{"formula": "tetragonal MgLaNO", "sg": "P4/mmm", "xc": "PBEsol", "K_0 [GPa]": 126}
{"formula": "rhombohedral B5P2As2Sb", "sg": "R3m", "xc": "GFN1-xTB (tight binding)", "lowest optical phonon frequency at Γ (imaginary shown as negative) [cm^-1]": 76.04}
{"formula": "tetragonal TaRu2Sb", "sg": "P4/mmm", "xc": "WC", "electronic density of states near the Fermi level (within about 0.2 eV) [states/eV per atom]": 0.867, "mean Fermi speed [10⁵ m/s]": 3.736}
{"formula": "hexagonal AgAlB4", "sg": "P6/mmm", "xc": "LDA", "electronic density of states near the Fermi level (within about 0.2 eV) [states/eV per atom]": 0.150}